{"formula": "MgO", "sg": "Fm-3m", "case": "Li on Mg's site, charge +1, spin 1, about Cs symmetry, nucleus: O with 5 Mg at 2.07 to 2.15 Å and 1 Li at 2.15 Å, 2.94 Å from the atom with the most spin", "xc": "hybrid DFT (HSE06)", "remark": "HSE06, which gave the structure, may spread the hole too far", "¹⁷O principal hyperfine coupling constant (smallest in magnitude) [MHz]": 4.41, "intermediate-magnitude principal value of the ¹⁷O hyperfine tensor [MHz]": 8.04, "¹⁷O HFC principal value A_ii (greatest in magnitude) [MHz]": -39.0, "core contribution to the ¹⁷O Fermi contact term [MHz]": 14.2}